DFT results

| formula | space group | system | functional | remark | substitution energy [eV] |
|---|---|---|---|---|---|
| chalcopyrite CuInS2 | I-42d | Br substituting for S, 1 in 16 | DFT-PBEsol | - | 1.02 |
| NiVSi | P3m1, #156 | As incorporated on the Si sublattice (As_Si) (next to 4 Ni), 1 out of 12 | DFT-r2SCAN | - | 0.59 |
| GeTe2 | I-42d, #122 | B incorporated on the Ge sublattice (B_Ge), 1 out of 16 | PET-MAD-S 1.6+D3(BJ) (machine-learned potential) | doubtful: it relaxed to a cell whose proportions differ from the given one's by over 8% | 0.87 |
| RhNb | P4/mmm, #123 | Mn incorporated on the Nb sublattice (Mn_Nb), 1 out of 16 | N12 | doubtful: it includes the strain energy of another functional's geometry | 0.23 |
| fischesserite (AuAg3Se2) | - | Mg incorporated on the Au sublattice (Mg_Au), 1 out of 4 | DFT-PBEsol | - | -0.82 |
| Ga7N2P3As2 | P1 | S substituting for N (site 2 of 2), 1 in 4 | r²SCAN+D3(BJ)-ATM | doubtful | -0.63 |
| Ca2PtO4 | Pbam | F substituting for O (next to 2 Pt), 1 in 16 | GAM | doubtful: it includes the strain energy of another functional's geometry | -1.36 |
| Hg3Zn5S6Se2 | P3m1 | Al substituting for Hg (site 3 of 3), 1 in 9 | DFT-r2SCAN | - | -1.20 |
| NiAs-type TiSe | - | Ru incorporated on the Ti sublattice (Ru_Ti), 1 out of 18 | DFT-r2SCAN | - | 2.56 |
| MoZrCN | P3, #143 | Nb incorporated on the Zr sublattice (Nb_Zr) (3-fold site), 1 out of 9 | DFT-PBEsol | - | 0.26 |
| W2GaCuO8 | C2/c, #15 | Zn incorporated on the Ga sublattice (Zn_Ga), 1 out of 4 | DFT-r2SCAN | - | 0.60 |
| spinel Mg2GeO4 | - | In incorporated on the Ge sublattice (In_Ge), 1 out of 8 | r²SCAN+D3(BJ)-ATM | - | 3.34 |
| Pd2Ti | I4/mmm, #139 | Zr incorporated on the Ti sublattice (Zr_Ti), 1 out of 9 | DFT-r2SCAN | - | -0.26 |
| PtHfSi | Pnma, #62 | Sn incorporated on the Pt sublattice (Sn_Pt), 1 out of 8 | DFT-r2SCAN | - | 4.15 |
| CuPt3Sc3Ge2 | P31m, #157 | Y incorporated on the Sc sublattice (Y_Sc), 1 out of 9 | DFT-PBEsol | - | 0.04 |
| Au3Ag12Cu | P4/mmm | Hg substituting for Au (site 1 of 2), 1 in 6 | optPBE-vdW | doubtful: it includes the strain energy of another functional's geometry | 0.34 |
| NiV | P4/nmm, #129 | Au incorporated on the Ni sublattice (Au_Ni), 1 out of 16 | AM05 | doubtful: it includes the strain energy of another functional's geometry | 0.69 |
| BaI2O6 | C2/c, #15 | Cs incorporated on the Ba sublattice (Cs_Ba), 1 out of 4 | DFT-PBEsol | - | 5.34 |
| Pd5MgTe | P4/mmm, #123 | Se incorporated on the Te sublattice (Se_Te), 1 out of 4 | DFT-PBEsol | - | 0.32 |
| Nb6TiHf | Cmmm, #65 | W incorporated on the Nb sublattice (W_Nb) (next to 2 Hf, 10 Nb and 2 Ti), 1 out of 24 | DFT-HSE06 | doubtful: it includes the strain energy of another functional's geometry | -0.05 |
| InCu4Pd | F-43m, #216 | Ga incorporated on the In sublattice (Ga_In), 1 out of 4 | DFT-PBEsol | - | 0.31 |
| MoNb2Hf | F-43m, #216 | Ta incorporated on the Hf sublattice (Ta_Hf), 1 out of 8 | r²SCAN+SOC | doubtful: it includes the strain energy of another functional's geometry | -0.44 |
| AgPt2S4 | I41/amd, #141 | Br incorporated on the S sublattice (Br_S), 1 out of 16 | rev-vdW-DF2 | doubtful: it includes the strain energy of another functional's geometry | 0.63 |
| Sn4Ge3Si5 | Pm | Bi substituting for Sn (next to 2 Si and 2 Sn), 1 in 8 | DFT-r2SCAN | doubtful | 0.82 |
| Ti5Se4 | I4/m | P substituting for Se, 1 in 12 | DFT (LDA) | doubtful: it includes the strain energy of another functional's geometry | 0.34 |
| MgNiAu6 | P4/mmm | Al substituting for Mg, 1 in 4 | DFT-r2SCAN | - | 0.80 |
| 4H-SiC | P63mc, #186 | Mn incorporated on the Si sublattice (Mn_Si) (site 2 of 2), 1 out of 16 | DFT-HSE06 | doubtful: it includes the strain energy of another functional's geometry | 3.69 |
| GaCuPdHf | F-43m, #216 | Zr incorporated on the Hf sublattice (Zr_Hf), 1 out of 8 | rev-vdW-DF2 | doubtful: it includes the strain energy of another functional's geometry | -0.01 |
| LaCuHf2N4 | Cmcm | Ba substituting for La, 1 in 6 | vdW-DF-C09 | doubtful: it includes the strain energy of another functional's geometry | 2.39 |
| SnFeLaSrO6 | Pc, #7 | Zn incorporated on the Fe sublattice (Zn_Fe), 1 out of 4 | DFT-r2SCAN | not the ground state | 1.36 |
| RhTeBr | - | S incorporated on the Br sublattice (S_Br) in a sheet, 1 out of 12 | r²SCAN+D3(BJ) | - | 1.10 |
| NbSrNO2 | Ima2, #46 | S incorporated on the N sublattice (S_N), 1 out of 6 | DFT-PBEsol | - | 0.53 |